crystal & space group & system & theory & remark & result \\
\hline
Pt$_5$AlSi & P4/mmm & neutral Pt$_{\mathrm{Al}}$ center, 28-atom cell, from the pure elements & r²SCAN & - & formation energy 3.38 eV \\
Mg$_2$Y$_3$CrS$_8$ & R-3m & As$_{\mathrm{S}}$ center (next to 1 Mg and 3 Y), 1 in 16 & PBEsol+DMFT & - & largest lasting moment of a d shell in the paramagnet 3.230 μB; largest instantaneous moment of a d shell 3.421 μB \\
Ta$_6$NbMo & Cmmm & neutral Nb$_{\mathrm{Ta}}$ center (next to 8 Ta), 32-atom cell, from the pure elements & PET-OMAD-S (machine-learned potential) & - & formation energy 0.00 eV \\
HfWO5 & C2/m & neutral Hf interstitial, 28-atom cell & PBEsol & - & theoretical widest gap near the Fermi level 2.087 eV; theoretical gap between filled and empty levels 0.000 eV \\
BaPdSb$_2$ & P2$_1$/m & neutral Va$_{\mathrm{Ba}}$ center, 32-atom cell & r²SCAN & - & density of states within about 0.4 eV of the Fermi level 0.395 states/eV per atom \\
HfGeN2O & Cc & (010) surface, 9.3 Å film & LDA & doubtful: the cells may differ in a second way, such as a distortion that only some of them made, so their differences needn't come from the stated change & ionization potential 4.62 eV \\
Mg5Zn & P-6m2 & - & PET-OMat-S (machine-learned potential) & - & formation energy 0.00 eV/atom \\
Pd$_6$InBi$_2$ & - & film, in (10-10) orientation,, about 13 Å thick (on the ordered crystal's own axes) & r²SCAN & - & work function 4.34 eV \\
Ni$_3$RhAl$_8$ & Pm-3m & - & vdW-DF-cx & doubtful: it includes the strain energy of another functional's geometry & formation energy -0.46 eV/atom \\
Zr$_2$TiGeO$_8$ & Cmmm & S$_{\mathrm{O}}$ center (next to 1 Ge and 2 Zr), 1 in 32 & LDA & doubtful: it includes the strain energy of another functional's geometry & substitution energy 4.65 eV \\
Hf$_2$ZrNi$_4$As$_4$ & I-42m & - & r²SCAN & - & formation energy -0.79 eV/atom \\
Sc$_6$Al$_2$N & Fm-3m & neutral H$_{\mathrm{i}}$ center, 36-atom cell & HISS & - & density of states within about 0.4 eV of the Fermi level 0.687 states/eV per atom \\
GaB$_4$P$_5$ & R3m & - & r2SCAN+SOC & - & density of states within about 0.4 eV of the Fermi level 0.069 states/eV per atom \\
full-Heusler TiMn$_2$Al & - & neutral Mn$_{\mathrm{Ti}}$ center, 32-atom cell & r2SCAN+rVV10 & doubtful: the run may have ended in a false, metastable or unconverged electronic or spin state & density of states within about 0.4 eV of the Fermi level 0.618 states/eV per atom; spin polarisation near the Fermi level -4.55 %; net spin moment of the cell 29.42 μB; largest spin moment on one atom 2.604 μB \\
CoNiCuSi & F-43m & Mn$_{\mathrm{Co}}$ center, 1 in 8 & EV93 & doubtful: the run may have ended in a false, metastable or unconverged electronic or spin state & net spin moment of the cell 0.011 μB; largest spin moment on one atom 0.004 μB \\
Cd$_2$Zn$_5$S$_7$ & R3m & neutral Va$_{\mathrm{Zn}}$ center (site 1 of 5), 42-atom cell, from the pure elements & r2SCAN+D4 & doubtful: it includes the strain energy of another functional's geometry & formation energy 4.59 eV \\